Relaxed structures from a DFT study of an O vacancy in amorphous In-Ga-Zn oxide (In:Ga:Zn = 3:1:2)

They can include metastable forms and reference structures, such as a clean host or a free molecule. Learned potentials proposed many of the starting structures, and made any amorphous part.

A periodic cell (Ga12In36O95Zn24, charge +2), relaxed in r2SCAN:
167
Lattice="12.9333 0 0 0 12.9333 0 0 0 12.9333" pbc="T T T"
O 4.774 8.346 0.008
O 5.144 2.833 0.053
O 7.068 6.528 0.063
O 3.954 11.351 0.081
Ga 0.909 4.455 0.184
O 8.021 3.998 0.429
O 7.147 10.418 0.396
O 7.63 0.49 0.557
In 6.033 4.715 0.744
Zn 3.346 2.504 0.777
O 4.111 5.278 0.817
O 12.59 5.443 1.104
Zn 11.136 6.612 1.167
Zn 8.391 7.463 1.192
In 8.879 11.459 1.176
O 10.691 12.388 1.328
Zn 5.775 9.193 1.372
O 0.003 0.702 1.517
O 2.127 6.946 1.523
O 12.133 8.458 1.54
In 1.331 8.835 1.506
Ga 12.54 11.789 1.512
O 1.788 3.579 1.563
O 10.865 3.586 1.903
In 10.652 1.406 2.014
O 1.555 11.008 2.047
O 3.126 0.932 2.147
In 3.538 11.759 2.082
O 5.595 12.525 2.135
O 9.594 9.641 2.188
Ga 7.179 0.939 2.398
O 9.595 6.265 2.414
O 7.1 8.265 2.424
In 8.749 4.27 2.462
O 8.68 2.116 2.633
In 3.165 5.484 2.64
O 6.704 5.044 2.761
O 4.712 10.044 2.845
In 12.735 4.417 2.921
Ga 11.27 9.378 2.911
O 8.059 12.253 3.03
In 1.302 1.335 3.076
O 12.129 10.945 3.168
O 6.086 1.944 3.47
Zn 4.209 1.829 3.559
Zn 8.383 9.143 3.63
O 1.42 8.753 3.673
O 4.069 3.879 3.759
O 4.249 6.898 3.782
In 6.367 6.911 3.847
In 6.184 11.322 3.81
O 12.855 2.624 3.898
O 1.502 5.361 3.989
O 10.618 0.862 4.162
In 3.557 8.822 4.32
O 11.89 5.695 4.36
In 0.979 10.818 4.397
In 6.15 3.78 4.498
In 10.041 6.659 4.462
O 11.159 8.47 4.488
Zn 9.247 2.379 4.684
O 8.499 4.207 4.69
O 0.703 12.903 4.663
O 2.644 1.807 4.753
In 9.212 12.281 4.807
In 0.675 7.194 4.912
O 8.213 7.588 4.897
O 7.768 10.423 4.943
O 3.089 10.808 4.899
In 2.371 3.84 5.199
O 5.488 8.433 5.408
O 8.211 0.992 5.543
In 12.171 1.366 5.521
O 5.491 12.314 5.504
O 6.204 5.619 5.603
Zn 11.278 9.789 5.917
O 2.491 7.619 6.005
Zn 1.97 0.58 6.118
O 0.251 9.945 6.13
O 10.77 2.864 6.207
In 4.414 6.683 6.236
In 11.874 4.77 6.307
Ga 4.095 11.42 6.339
O 10.37 11.472 6.276
O 5.797 2.742 6.391
O 0.654 3.688 6.435
O 3.577 4.811 6.549
O 10.148 6.004 6.524
In 7.134 9.02 6.522
In 8.063 5.535 6.578
In 6.536 0.819 6.721
O 12.773 6.731 6.866
O 2.986 12.469 7.308
O 0.319 0.952 7.382
Ga 4.515 3.521 7.472
O 3.15 2.26 7.561
O 4.78 10.229 7.577
O 7.65 7.33 7.688
In 9.475 2.451 7.765
Zn 1.568 7.095 7.754
Zn 11.068 7.299 7.848
Zn 1.223 2.671 7.925
O 10.976 9.254 7.855
Zn 0.058 9.903 8.017
O 7.714 10.432 7.984
O 8.331 4.144 8.096
O 8.131 0.996 8.166
O 4.376 7.386 8.22
In 9.719 10.941 8.19
O 5.501 0.069 8.463
Ga 3.776 0.793 8.568
O 5.283 4.614 8.736
O 1.486 8.764 8.881
In 3.54 9.201 8.915
O 2.276 5.732 8.958
In 6.034 11.005 9.146
Zn 0.589 12.822 9.061
Ga 4.093 5.911 9.288
O 10.63 2.919 9.414
O 10.002 6.686 9.405
Ga 8.24 7.181 9.408
Zn 7.006 4.134 9.506
O 12.702 11.114 9.578
O 2.323 0.506 9.721
Zn 10.473 4.771 9.695
O 9.88 12.333 9.723
O 0.957 3.217 9.761
O 12.291 5.664 9.773
O 4.279 2.389 9.911
In 8.065 0.485 10.107
Ga 1.015 5.077 10.086
O 5.096 9.481 10.339
Zn 12.148 2.421 10.386
O 7.425 5.813 10.402
O 2.652 10.702 10.548
Zn 2.478 2.38 10.575
O 7.773 8.516 10.585
O 7.144 11.719 10.807
O 7.245 2.326 10.856
In 0.85 9.627 10.852
O 12.617 0.637 10.952
O 4.394 6.468 10.982
Zn 11.26 6.832 11.01
O 12.049 8.546 11.141
In 11.344 11.956 11.175
Ga 5.4 2.094 11.317
In 6.073 7.608 11.415
O 5.019 0.308 11.474
Zn 8.078 10.131 11.479
In 3.031 12.555 11.501
O 10.346 4.985 11.794
O 1.765 5.295 11.769
Zn 3.773 9.702 11.942
Zn 8.498 5.52 12.051
O 9.768 10.787 12.161
O 2.324 1.48 12.325
O 12.661 3.202 12.318
O 1.998 8.726 12.4
In 3.139 6.797 12.637
Zn 0.408 1.337 12.669
Zn 8.264 2.192 12.691
O 12.557 10.94 12.723
O 10.18 1.946 12.757
In 11.061 9.275 12.783
Ga 10.926 3.627 12.913
O 9.925 7.513 12.851
In 6.006 12.145 12.892

A periodic cell (Ga12In36O95Zn24, charge +2), relaxed in HSE06:
167
Lattice="12.9333 0 0 0 12.9333 0 0 0 12.9333" pbc="T T T"
Ga 10.944 3.573 0.023
O 7.114 6.488 0.049
In 5.994 12.144 0.027
O 5.096 2.832 0.053
O 3.958 11.333 0.118
Ga 0.929 4.438 0.15
O 7.972 3.92 0.448
O 7.132 10.424 0.42
O 7.625 0.428 0.691
Zn 3.314 2.446 0.79
In 6.031 4.656 0.772
O 4.197 5.395 0.819
Zn 11.174 6.589 1.007
O 12.618 5.413 1.075
Zn 8.459 7.482 1.128
In 8.832 11.453 1.222
Zn 5.828 9.145 1.408
O 1.845 3.629 1.519
O 2.143 6.967 1.506
O 12.154 8.444 1.533
In 1.334 8.838 1.524
O 12.899 0.694 1.562
Ga 12.405 11.819 1.582
O 10.593 12.377 1.604
O 10.916 3.564 1.943
O 9.587 9.575 2.002
O 3.098 0.841 2.143
In 10.626 1.431 2.063
In 3.575 11.669 2.122
O 9.64 6.244 2.232
O 1.623 10.94 2.159
O 5.594 12.464 2.229
In 8.746 4.264 2.412
O 7.168 8.215 2.444
Ga 7.204 0.914 2.504
In 3.147 5.453 2.579
O 8.677 2.122 2.698
O 6.681 4.938 2.805
In 12.757 4.419 2.889
Ga 11.21 9.338 2.861
O 4.745 9.972 2.889
In 1.307 1.176 3.124
O 12.144 10.851 3.177
O 8.07 12.231 3.155
O 6.067 1.912 3.515
Zn 4.204 1.664 3.555
O 3.954 3.761 3.64
O 1.434 8.686 3.697
Zn 8.501 8.994 3.744
O 4.238 6.827 3.768
In 6.349 6.857 3.812
O 0.164 2.685 3.941
O 1.525 5.327 3.948
In 6.229 11.236 3.859
O 10.725 1.02 4.215
O 11.967 5.753 4.333
In 10.018 6.459 4.325
In 3.575 8.776 4.328
O 10.638 8.565 4.4
In 1.001 10.764 4.395
In 5.9 3.753 4.475
O 8.953 4.456 4.534
Zn 9.336 2.542 4.729
O 0.671 12.853 4.721
O 2.687 1.672 4.793
O 8.171 7.294 4.849
In 9.316 12.475 4.798
In 0.778 7.099 4.905
O 7.686 10.238 4.973
O 3.108 10.757 4.951
In 2.26 3.704 5.08
O 5.443 8.318 5.418
O 5.558 12.3 5.529
O 8.268 1.138 5.562
In 12.267 1.518 5.577
O 6.166 5.511 5.583
Zn 11.196 9.764 5.839
O 2.513 7.593 6.005
O 0.163 9.88 6.061
Zn 1.97 0.504 6.186
In 4.376 6.581 6.193
O 10.301 11.465 6.218
O 10.797 2.922 6.278
In 11.868 4.822 6.3
Ga 4.142 11.43 6.341
O 5.709 2.693 6.36
O 0.599 3.652 6.421
O 3.501 4.715 6.392
In 8.083 5.734 6.439
O 10.193 6.065 6.509
In 6.895 9.124 6.632
In 6.584 0.848 6.722
O 12.794 6.732 6.852
O 0.35 0.984 7.402
Ga 4.42 3.493 7.4
O 3.039 12.422 7.366
O 4.885 10.2 7.533
O 3.113 2.224 7.616
Zn 1.554 7.145 7.749
O 7.629 7.432 7.687
In 9.457 2.586 7.812
Zn 11.015 7.359 7.755
O 10.957 9.296 7.818
O 8.213 4.214 7.851
Zn 1.228 2.723 7.951
Zn 0.033 9.936 7.958
O 7.676 10.488 8.029
In 9.675 10.942 8.116
O 8.148 1.096 8.187
O 4.351 7.365 8.159
O 5.529 0.074 8.461
Ga 3.807 0.794 8.622
O 5.103 4.614 8.681
O 1.536 8.83 8.834
O 2.221 5.757 8.941
In 3.592 9.194 8.856
Zn 0.629 12.861 9.076
Zn 6.908 4.471 9.171
In 6.019 11.052 9.202
Ga 4.015 5.958 9.287
O 10.684 3.068 9.384
O 10.008 6.751 9.385
Ga 8.255 7.272 9.397
O 12.767 11.15 9.517
O 9.884 12.28 9.668
O 2.349 0.509 9.76
O 0.958 3.269 9.786
Zn 10.617 4.879 9.897
O 4.312 2.343 9.955
O 12.33 5.848 10.02
In 8.097 0.433 10.079
Ga 1.018 5.124 10.14
O 7.416 5.874 10.347
O 5.079 9.496 10.296
Zn 12.145 2.419 10.377
Zn 2.492 2.383 10.594
O 7.761 8.548 10.617
O 2.676 10.735 10.576
In 0.916 9.648 10.795
O 7.14 11.728 10.836
O 12.564 0.63 10.937
O 4.378 6.548 10.946
Zn 11.2 7.184 10.927
O 7.301 2.108 11.014
O 11.976 8.906 11.068
In 11.376 11.87 11.077
Ga 5.448 2.045 11.349
In 6.098 7.589 11.443
O 5.001 0.277 11.545
Zn 8.098 10.168 11.507
In 3.027 12.557 11.555
O 1.849 5.27 11.777
O 10.267 4.883 11.885
Zn 3.795 9.71 11.938
Zn 8.434 5.398 12.016
O 9.765 10.89 12.189
O 2.273 1.452 12.337
O 12.663 3.18 12.318
O 1.987 8.735 12.388
In 3.159 6.834 12.638
Zn 0.357 1.291 12.676
Zn 8.284 2.095 12.749
O 10.048 7.562 12.675
O 12.502 11.045 12.814
O 10.205 1.89 12.859
O 4.816 8.365 12.93
In 11.053 9.386 12.857

A periodic cell (Ga12In36O95Zn24, charge +2), relaxed in r2SCAN:
167
Lattice="12.9333 0 0 0 12.9333 0 0 0 12.9333" pbc="T T T"
Zn 3.246 3.471 0.019
O 4.803 8.481 0.069
O 4.028 11.566 0.057
O 7.055 6.703 0.218
O 8.041 4.113 0.254
O 7.101 10.618 0.289
O 7.74 0.702 0.472
O 10.345 2.979 0.678
In 6.131 4.795 0.733
O 12.192 5.262 0.739
Ga 1.035 5.046 0.799
O 10.754 12.676 0.879
O 4.14 5.196 1.031
In 8.927 11.588 1.025
O 0.102 0.838 1.283
Zn 8.49 7.618 1.332
Ga 12.716 11.84 1.325
Zn 11.184 6.716 1.364
Zn 5.993 9.277 1.353
O 1.859 6.561 1.506
O 12.127 8.44 1.53
In 1.292 8.723 1.492
O 1.862 3.575 1.596
O 9.682 9.71 1.7
O 1.584 11.001 1.896
In 10.849 1.507 2.089
In 3.596 11.722 2.093
O 5.647 12.708 2.072
In 9.032 4.188 2.204
Ga 7.316 1.011 2.329
O 9.662 6.205 2.478
In 1.36 1.758 2.648
O 7.251 8.389 2.591
O 3.065 0.688 2.738
O 8.805 2.129 2.655
Ga 11.18 9.52 2.726
O 6.948 4.918 2.833
O 4.861 10.099 2.769
In 3.199 5.334 2.914
O 12.166 11.007 2.949
O 8.112 12.229 2.879
Zn 4.413 1.845 3.184
O 6.214 2.142 3.252
O 10.976 3.477 3.328
O 4.416 6.96 3.356
O 1.618 8.692 3.545
In 6.278 11.388 3.687
In 6.457 6.8 3.824
O 10.731 0.483 3.911
O 4.042 3.623 4.004
Zn 8.509 8.986 3.952
O 12.235 6.296 4.215
In 3.761 8.762 4.221
In 1.092 10.739 4.184
O 10.505 8.857 4.304
O 0.954 2.554 4.443
O 1.718 5.333 4.399
Zn 9.51 2.378 4.545
In 12.578 4.207 4.456
In 10.267 6.617 4.507
In 6.331 3.662 4.681
O 3.188 10.756 4.736
In 9.151 12.236 4.725
O 0.712 12.731 4.691
O 8.317 7.192 4.916
O 7.804 10.458 4.97
In 0.925 7.298 5.209
O 8.112 0.964 5.256
O 5.612 8.315 5.365
O 5.542 12.287 5.414
In 2.503 3.675 5.527
O 8.373 3.861 5.471
O 6.118 5.574 5.641
In 11.889 0.565 5.667
Zn 11.31 9.93 5.737
O 0.279 9.608 5.848
O 2.829 7.776 5.905
O 10.861 2.36 6.023
Zn 1.793 0.362 6.121
Ga 4.164 11.342 6.197
O 10.58 11.737 6.189
In 4.465 6.633 6.447
O 5.696 2.644 6.513
O 0.4 4.017 6.508
In 8.066 5.752 6.585
O 10.324 5.915 6.573
In 6.629 0.771 6.672
In 6.888 9.286 6.676
O 2.751 1.956 6.947
O 3.596 4.734 6.923
O 12.86 6.959 7.168
O 2.925 12.185 7.204
In 9.301 2.821 7.286
O 0.158 0.682 7.414
O 4.944 10.184 7.481
Zn 0.817 2.476 7.634
Zn 10.886 7.527 7.609
O 10.908 9.386 7.578
In 12.036 5 7.724
O 7.682 7.573 7.676
Ga 4.674 3.499 7.774
Zn 0.246 9.803 7.794
O 8.234 1.212 7.998
O 7.756 10.701 7.967
In 9.841 11.062 8.129
Ga 3.632 0.694 8.225
O 5.395 0.067 8.257
O 8.36 4.458 8.278
O 4.453 7.374 8.4
Zn 1.196 6.949 8.656
O 10.906 3.464 8.75
O 5.402 4.733 8.94
In 3.624 9.228 8.885
O 1.602 8.808 8.974
Zn 0.493 12.703 9.149
In 6.06 11.229 9.173
O 4.223 2.378 9.3
O 10.05 6.899 9.283
O 12.772 10.928 9.287
O 0.94 3.159 9.412
Ga 8.278 7.44 9.398
O 2.333 5.638 9.463
Ga 4.126 5.928 9.505
O 2.343 0.434 9.562
Zn 9.767 4.869 9.568
O 10.018 12.348 9.625
O 12.637 5.774 9.692
Zn 7.071 4.322 9.769
In 8.382 0.764 9.978
Zn 2.415 2.302 10.19
Zn 11.641 2.321 10.168
O 5.069 9.722 10.337
Ga 1.006 4.692 10.473
O 7.554 6.088 10.48
O 7.198 2.524 10.575
O 7.746 8.746 10.564
O 7.198 12.083 10.733
O 12.603 0.678 10.808
Zn 11.353 6.81 10.798
O 2.552 10.803 10.761
Ga 5.397 2.258 10.884
In 0.74 9.796 10.889
O 9.907 1.552 11.215
O 4.55 6.496 11.179
O 4.968 0.549 11.345
O 12.138 8.448 11.256
O 10.295 5.126 11.41
Zn 7.997 10.422 11.354
In 6.156 7.758 11.495
In 10.998 12.483 11.529
In 3.032 12.705 11.476
O 12.656 3.346 11.653
Zn 3.748 9.831 12.027
O 9.723 10.855 12.044
O 2.386 1.755 12.103
O 1.94 4.997 12.094
Zn 8.614 5.864 12.176
O 5.049 3.369 12.298
Zn 0.462 1.643 12.364
Zn 8.649 2.331 12.543
O 2.061 8.63 12.495
Ga 11.283 4.093 12.562
O 12.512 10.969 12.597
In 10.932 9.282 12.694
In 3.295 6.828 12.79
In 6.041 12.43 12.794
O 9.88 7.425 12.889

A periodic cell (Ga12In36O95Zn24, charge +2), relaxed in HSE06:
167
Lattice="12.9333 0 0 0 12.9333 0 0 0 12.9333" pbc="T T T"
O 4.854 8.495 0.023
O 4.088 11.575 0.079
O 7.076 6.623 0.25
O 8.06 4.079 0.292
O 7.113 10.651 0.301
O 7.719 0.718 0.49
O 10.382 2.976 0.7
O 12.214 5.265 0.727
In 6.148 4.734 0.784
Ga 1.055 5.05 0.777
O 10.69 12.727 0.841
O 4.17 5.218 1.036
In 8.93 11.589 1.027
O 0.11 0.809 1.288
Zn 6 9.304 1.348
Ga 12.799 11.811 1.33
Zn 11.202 6.72 1.354
Zn 8.498 7.554 1.354
O 1.881 6.536 1.516
O 12.146 8.438 1.548
In 1.308 8.689 1.508
O 1.875 3.578 1.57
O 9.714 9.734 1.7
O 1.616 10.987 1.9
In 10.845 1.482 2.107
In 3.618 11.719 2.089
O 5.652 12.726 2.107
In 9.069 4.171 2.222
Ga 7.326 1.013 2.346
O 9.699 6.178 2.489
In 1.388 1.772 2.6
O 7.26 8.369 2.577
O 3.065 0.678 2.729
O 8.822 2.128 2.669
Ga 11.201 9.53 2.727
O 6.973 4.92 2.847
O 4.88 10.108 2.783
In 3.211 5.327 2.911
O 12.2 11.005 2.938
O 8.117 12.224 2.878
Zn 4.431 1.82 3.193
O 6.224 2.186 3.215
O 10.995 3.462 3.353
O 4.416 6.937 3.405
O 1.638 8.685 3.553
In 6.284 11.407 3.693
In 6.467 6.796 3.823
O 10.731 0.461 3.921
Zn 8.507 8.983 3.945
O 4.035 3.612 3.989
O 12.251 6.292 4.244
In 3.78 8.76 4.233
In 1.104 10.729 4.192
O 10.509 8.861 4.293
O 0.983 2.563 4.389
In 12.613 4.211 4.422
O 1.736 5.33 4.401
In 10.291 6.632 4.512
Zn 9.518 2.358 4.566
In 6.352 3.658 4.68
O 3.19 10.743 4.731
In 9.14 12.239 4.724
O 0.684 12.687 4.75
O 8.339 7.173 4.899
O 7.793 10.455 4.96
O 8.074 0.942 5.232
In 0.947 7.289 5.212
O 5.633 8.291 5.352
O 5.526 12.326 5.385
In 2.51 3.652 5.504
O 8.379 3.85 5.494
O 6.14 5.563 5.631
In 11.867 0.525 5.694
Zn 11.301 9.924 5.749
O 0.274 9.61 5.84
O 2.844 7.774 5.914
O 10.819 2.282 6.064
Zn 1.769 0.345 6.161
Ga 4.17 11.368 6.168
O 10.545 11.729 6.192
In 4.469 6.595 6.398
O 5.688 2.65 6.498
O 0.372 4 6.478
In 8.082 5.756 6.572
O 10.334 5.933 6.579
In 6.621 0.792 6.663
In 6.891 9.277 6.663
O 2.744 1.953 6.945
O 3.597 4.716 6.894
O 12.867 6.97 7.167
O 2.936 12.172 7.205
In 9.299 2.836 7.309
O 0.146 0.687 7.433
O 4.969 10.179 7.395
Zn 0.81 2.483 7.631
Zn 10.875 7.54 7.633
O 10.868 9.396 7.575
In 12.055 5.018 7.7
O 7.695 7.572 7.664
Ga 4.661 3.488 7.767
Zn 0.28 9.831 7.775
O 8.214 1.237 7.995
O 7.74 10.681 7.97
In 9.814 11.063 8.13
O 5.389 0.068 8.223
Ga 3.626 0.687 8.228
O 8.374 4.486 8.275
O 4.5 7.339 8.345
O 10.916 3.499 8.737
Zn 1.181 6.999 8.669
In 3.656 9.174 8.731
O 5.377 4.713 8.943
O 1.642 8.856 8.967
In 6.038 11.246 9.146
Zn 0.492 12.709 9.18
O 4.224 2.37 9.295
O 10.025 6.944 9.314
O 12.762 10.928 9.263
O 0.973 3.189 9.4
O 2.331 5.683 9.447
Ga 8.242 7.456 9.4
Ga 4.124 5.934 9.483
O 2.363 0.415 9.575
Zn 9.791 4.911 9.554
O 9.98 12.338 9.629
Zn 7.066 4.324 9.736
O 12.632 5.794 9.681
In 8.351 0.762 9.966
Zn 2.411 2.284 10.178
Zn 11.591 2.327 10.178
O 4.874 9.889 10.236
Ga 1.016 4.716 10.446
O 7.177 2.526 10.539
O 7.563 6.084 10.491
O 7.607 8.755 10.534
O 7.174 12.083 10.713
O 12.553 0.672 10.81
Zn 11.35 6.825 10.807
Ga 5.395 2.271 10.885
In 0.676 9.834 10.891
O 2.365 10.911 11.02
O 9.871 1.555 11.195
O 4.532 6.512 11.154
O 12.136 8.461 11.29
O 4.967 0.58 11.383
O 10.308 5.12 11.416
Zn 7.963 10.416 11.36
In 10.947 12.493 11.543
In 3.042 12.744 11.533
O 12.643 3.339 11.636
In 6.193 7.639 11.558
Zn 3.724 9.851 12.001
O 9.702 10.836 12.032
O 2.366 1.769 12.103
O 1.944 4.997 12.072
Zn 8.628 5.805 12.188
Zn 0.439 1.633 12.345
O 5.06 3.375 12.31
O 2.099 8.585 12.544
Zn 8.68 2.305 12.582
Ga 11.299 4.091 12.569
O 12.456 10.967 12.633
In 10.92 9.294 12.72
In 3.322 6.835 12.796
In 6.05 12.45 12.806
Zn 3.249 3.483 12.93
O 9.882 7.43 12.9
